{"formula": "bare W(110)", "case": "reaction ZrCl4 → ZrCl3* + Cl* at a full inhibitor layer of aniline (bound by aniline → C6H6N* + ½ H2; 2.7 per nm²), 1.48 nm² cell, gas at 10 Pa", "xc": "transition-state theory on optB88-vdW//r2SCAN+rVV10", "remark": "not checked against measurements; the product can fall back, so it assumes a further step that takes 1 s; with estimated vibrations", "log10 of the net turnover frequency in s⁻¹ at 150 °C, neglecting competing reactions": -1.4, "log10 of the net turnover frequency in s⁻¹ at 250 °C, neglecting competing reactions": -3.7, "log10 of the net turnover frequency in s⁻¹ at 350 °C, neglecting competing reactions": -5.3}